First-principles data

Calculations on TiSi₁₁N₁₆ (P-4) with r²SCAN yield a crystal density of 3.52 g cm⁻³, a decomposition energy ΔEd (compound minus competing phases) of 126 meV/atom and an atomisation energy per atom of 5.93 eV atom⁻¹.
Experiment gives KBH4 (Fm-3m) a formation enthalpy of -227.4 kJ/mol, or -0.3928 eV/atom (298 K). With r²SCAN, we obtain for KBH₄ (potassium tetrahydridoborate) (P3m1) a formation energy of -0.43 eV atom⁻¹.
With r²SCAN, we obtain for Mg₂Hg₂In (I4mm) (NSP calculation) a formation energy of -0.14 eV atom⁻¹.
Calculations on Na8SrP (P4/nmm) with a learned potential, on a structure that the potential relaxed and DFT didn't yield a volume of the MLFF-optimized structure without DFT optimization of 36.45 Å³ per atom, an energy of formation ΔEf from a machine-learned interatomic potential at the geometry optimized with that potential rather than DFT of -0.187 eV atom⁻¹ and a ML-potential decomposition energy (negative if stable, structure relaxed by the potential and not by DFT) of 98 meV/atom.
With optB86b-vdW, we obtain for Al₂SbAs (R3m) a crystal density of 3.96 g cm⁻³ and a decomposition energy ΔEd (compound minus competing phases) of 40 meV/atom.
Calculations on MoCrB₂ (I4₁md) with GGA-PBE yield a magnetization M of 0.00 μ_B/atom.
As measured, KH (Fm-3m) has a formation enthalpy of -57.74 kJ/mol (298 K). With r²SCAN+rVV10, we obtain for NaCl-type potassium hydride a formation energy of -0.31 eV atom⁻¹.
Calculations on Be2VO3F3 (I212121) with r²SCAN (remark: without LO-TO splitting) yield a highest phonon wavenumber at q = 0 (without LO–TO splitting) of 1059 1/cm.
Calculations on Cu₂SiTe₃ (Imm2) with r²SCAN yield a formation energy of -0.11 eV atom⁻¹.
Calculations on In₂ZrSi₃O₉ (P6₃/m) with r²SCAN yield a formation energy of -2.70 eV atom⁻¹.
With r²SCAN, we obtain for AlPN₂ (Cc) a formation energy of -0.87 eV atom⁻¹.
Calculations on SrOs₂Si₂ (I4/mmm) with GGA-PBE yield a magnetization M of 0.00 μ_B/atom.
With anisotropic Eliashberg theory in PBEsol, we obtain for NaLi4 (I4/mmm) a superconducting transition temperature from anisotropic Eliashberg theory of 0.1 K.
With r²SCAN, we obtain for Nb3Re (P4/mmm) a room-temperature resistivity of 6.3 micro-ohm cm.
Calculations on Nb5Pt3 (C2) with r²SCAN yield a crystal density of 12.88 g cm⁻³, a decomposition energy ΔEd (compound minus competing phases) of 56 meV/atom, an atomisation energy per atom of 6.68 eV atom⁻¹ and a DOS at EF of 0.76 per eV per atom.
When HfGeTe4 (orthorhombic, Cmc21) is measured, the density is 7.35 g/cm³ (113 K, X-ray density). Calculations on HfGeTe₄ (Pmn2₁) with HSE06+D3 yield a theoretical Eg^dir of 1.04 eV, a crystal density of 7.29 g cm⁻³ and a decomposition energy ΔEd (compound minus competing phases) of 41 meV/atom.
With GGA-PBEsol, we obtain for Nb₂Au (P4/nmm) a crystal density of 12.20 g cm⁻³ and a DOS at EF of 0.87 per eV per atom.
With GGA-PBEsol, we obtain for CsRbS (P4/nmm) a magnetization M of 0.00 μ_B/atom.
With r²SCAN+rVV10, we obtain for InGeS (R-3m) a crystal density of 4.81 g cm⁻³, a decomposition energy ΔEd (compound minus competing phases) of 23 meV/atom and an atomisation energy per atom of 3.72 eV atom⁻¹.
Calculations on La₄Si₃ (I4/mmm) with r²SCAN yield a largest site-resolved magnetic moment of 0.06 μB, a μ_0M_s of 0.04 T and an absolute spin polarisation at the Fermi level of 30 %.
Calculations on 3R-Nb₂CS₂ with r²SCAN+rVV10 yield a crystal density of 5.45 g cm⁻³, a decomposition energy ΔEd (compound minus competing phases) of 36 meV/atom, an atomisation energy per atom of 6.51 eV atom⁻¹ and a DOS at EF of 0.32 per eV per atom.
Calculations on KCl₃ (potassium trichloride) (Pnma) with HSE06 yield a volume of 29.4 Å³ per atom.
Calculations on Tb₂MnN₃ (Immm) with r²SCAN yield a formation energy of -1.49 eV atom⁻¹.
With linear response in PBEsol, we obtain for BaSr2 (P-3m1) an electron-phonon coupling strength of 0.21.